{"formula": "hexagonal gallium(III) sulfide", "case": "electron transport", "xc": "r2SCAN+SOC", "peak relaxation-time-normalized power factor at 300 K [×10¹⁰ W/(m K² s)]": 7.9, "peak relaxation-time-normalized power factor at 600 K [×10¹⁰ W/(m K² s)]": 19, "peak relaxation-time-normalized power factor at 900 K [×10¹⁰ W/(m K² s)]": 29}
{"formula": "Mg2Ge2As3P", "sg": "#5", "case": "positive charge carriers (holes)", "xc": "r2SCAN+SOC", "highest power factor normalised by the relaxation time at 300 K with a Seebeck coefficient of magnitude no less than 100 microvolts per K [×10¹⁰ W/(m K² s)]": 8.5}